Formula & Space group & Case & Functional & Remark & Computed min. direct gap [eV] & experiment \\
\hline
cotunnite-type CaH2 & - & - & r2SCAN+D3 & - & 4.23 & - \\
iridarsenite (IrAs2) & P21/c & - & AM05 & - & 1.01 & - \\
zinc-blende InP & - & - & HSE06+D3 & - & 1.59 & band gap = 1.35 eV (300 K) \\
AgPd(IO3)3 & #2 & - & DFT-HSE06 & it relaxed far from the starting structure & 3.50 & - \\
Ba3InS4Cl & I4/mcm & on the r2SCAN+rVV10 structure & G₀W₀@r2SCAN & - & 4.68 & - \\
Ga4SnS7 & Pc & on the r2SCAN structure & G₀W₀@r2SCAN & - & 3.95 & band gap = 3.1 eV (monoclinic) \\
double perovskite Ba2MgWO6 & - & structure from r2SCAN relaxation & TASK & - & 3.86 & - \\
Zn2In2S5 & #160 & - & DFT-HSE06 & - & 0.80 & band gap = 2.65 eV (IIIa, 77 K, direct, E perpendicular to c, reflection) \\
columbite NiNb2O6 & - & - & LAK & - & 2.79 & band gap = 2.2 eV (columbite-type orthorhombic) \\
MgO & #225 & structure from r2SCAN relaxation & LC-ωPBE & - & 12.21 & band gap = 7.6 eV \\
Cu3N & Pm-3m & - & OFR2 & - & 0.66 & Cu3N (Pm-3m): smallest direct gap = 1.79 eV (direct Tauc gap, N-rich film sputtered in pure N2 at 3.5 Pa, surface oxidised, transmission) \\
AgTaO3 & #161 & - & r2SCAN0 & - & 4.66 & - \\
Na2ZnGe2S6 & #9 & - & DFT-HSE06 & - & 3.50 & band gap = 3.25 eV \\
ferroelectric Sn2P2S6 & - & - & HSE06+D3 & - & 2.48 & - \\
Li2Mo2O5(SeO3)2 & #31 & - & DFT-r2SCAN & - & 2.71 & - \\
stibnite Sb2S3 & - & - & HSE06+D3 & - & 1.68 & smallest direct gap = 1.72 eV (single crystal, direct, optical absorption) \\